Computed values

Formula; Symmetry; Case; expt.; Theory; Remark; Result
monoclinic hafnium fluoride; -; -; formation enthalpy -461.4 kcal/mol (monoclinic, 298 K); r2SCAN; -; ΔE_f -4.11 eV/atom
Ni2TiSn; Fm-3m; (331) surface, no spin; -; r2SCAN; -; surface energy per unit area 1.70 J/m2
InSnCl₃; R3̄; -; -; rev-vdW-DF2; -; ΔE_f -1.08 eV/atom
FeSbSe; P2₁/c; -; -; a search for surface states (r²SCAN); may differ on a face or cut of like energy; "calculated extent of unoccupied surface states into the band gap 0.24 eV; calculated extent of occupied surface states into the band gap 0.25 eV; calculated total extent of surface states into the band gap 0.49 eV"
weberite-type Gd₃NbO₇; Cmcm; -; -; r²SCAN+rVV10; -; ΔE_f -3.63 eV/atom
NaTl-type LiZn(110) surface; -; -; -; PBEsol; -; E_vac − E_F 3.82 eV
Ga4GeS4; Pa-3; (100) surface; -; r2SCAN; -; surface energy per unit area 0.73 J/m2
Sr₅Sn₂P₆; Pbam; -; -; HSE06; -; calculated minimum direct band gap 1.05 eV